crystal	space group	case	experiment	functional	result
TiTaMo2	Pmmm	-	-	DFT-r2SCAN	theoretical density 10.75 g/cc; average nearest-neighbor distance 2.704 Å; a 3.197 Å; b lattice parameter 4.363 Å; lattice parameter c 4.661 Å; average of the 8 shortest interatomic distances from the Mo site 2.765 Å
B20 ruthenium monosilicide	-	+0.75% (001) biaxial strain	unstrained RuSi (cubic, T^4, P213): density = 8.3 g/cm³	DFT-HSE06	theoretical density 8.287 g/cc; average nearest-neighbor distance 2.366 Å; distance from ruthenium to the closest atom in its first coordination shell 2.366 Å; first-shell Ru bond distance (max.) 2.881 Å; strain perpendicular to the (001) plane -0.763 %